low-density amorphous InGaZnO$_4$ (4.75 g/cm³), In atom (neighbours O at 2.07, 2.10, 2.11, 2.12 and 2.24 Å; nearest metal Ga at 2.84 Å; 5.09 Å from the defect) at an O vacancy (charge +1; the missing O was bonded to 1 In and 2 Ga; nearest metals In at 1.8 Å, Ga at 1.8 Å, Ga at 2.8 Å, Ga at 3.2 Å and Zn at 3.6 Å); HSE06 on r2SCAN geometries (remark: a learned potential made the glass; this form is never the stable one in HSE06); net s spin on the atom (in its PAW sphere): 0.008 electrons; net p spin on the atom (in its PAW sphere): 0.005 electrons; net d spin on the atom (in its PAW sphere): 0.001 electrons